Computed values

orthorhombic Fe5Ni3B4 (Amm2) by r2SCAN → net magnetic moment μ 0.97 μB/atom
Zr3RuFe2 (P4/mmm), (101) surface, 9.0 Å film by r2SCAN → net magnetic moment μ 0.37 μB/atom
monoclinic TiVO4 (P21/m), (010) surface plane, thickness t = 11.0 Å by mBEEF → net magnetic moment μ 0.17 μB/atom
MnSnPb (Ima2) by PBEsol → net magnetic moment μ 0.84 μB/atom
rhombohedral Co3Ag2Cu2 (R3m) by r2SCAN → net magnetic moment μ 0.80 μB/atom
VCr2Co3Rh2 (C2/m) by SOGGA11 → net magnetic moment μ 0.05 μB/atom
CoAg3Cu2 (P3m1) by PBEsol → net magnetic moment μ 0.27 μB/atom
UO2Br (Cmcm), sheet, 1 layer by TASK → net magnetic moment μ 0.25 μB/atom
Fe2Co, (001) thin film, ~12 Å thick ({110} of the parent cubic lattice) by PBEsol → net magnetic moment μ 2.30 μB/atom
tetragonal Li2EuGeS4 (I-42m), (100) surface plane, thickness t = 16.2 Å by HISS → net magnetic moment μ 0.88 μB/atom
Fe4Pd4Ni (I4/mmm), (001) surface, 3.6 Å film by r2SCAN → net magnetic moment μ 1.73 μB/atom
CoPd, (10-10) thin film, ≈9-Å-thick layer, film plane {211} in the underlying cubic frame, outermost Pd exchanged for Ir by r2SCAN → net magnetic moment μ 1.18 μB/atom